Simulation summary

HSE06+D3 predicts that Br5 I1 Li2 Te1 [No. 8] (-1% uniaxial deformation along [100]) has a distance from iodine to the furthest atom in its first coordination sphere of 3.040 Å and a mean ε_trans of 0.255 %.
r2SCAN gives MgSbSe2I [C2/m] (-1.6% uniaxial strain along [100]) a distance from iodine to the furthest atom in its first coordination sphere of 2.842 Å and a mean ε_trans of 0.355 %.
r2SCAN gives Ge1 I2 Sr4 Te1 [No. 10] (-3% uniaxial deformation along [100]) a distance from iodine to the furthest atom in its first coordination sphere of 3.694 Å and a mean ε_trans of 0.804 %.